With RPBE + transition-state theory with r²SCAN vibrations, we obtain for W on Si's site paired with one Si vacancy in WSi2 (space group I4/mmm) (remark: the same calculation in r2SCAN missed its lab check on diffusion in compounds; uses lower magnetic states in which it wasn't relaxed) a log10 D_defect (cm²/s) at 300 °C, in-plane (⊥ c) of -12.5. Calculations on an isolated Mo adatom on C11b-phase MoSi₂(112) with Si surface termination (surface atoms repositioned to the most stable arrangement identified in the cell of the ideal termination) with PBEsol + transition-state theory with r²SCAN vibrations (remark: the same calculation in r2SCAN missed its lab check on pure metals' adatoms; a lower path may exist; may depend on the cell's size; uses lower magnetic states in which it wasn't relaxed; this form of the face wouldn't be stable in equilibrium) yield a log10 of the defect diffusion coefficient in cm²/s at 300 °C perpendicular to [11-1] of -15.0.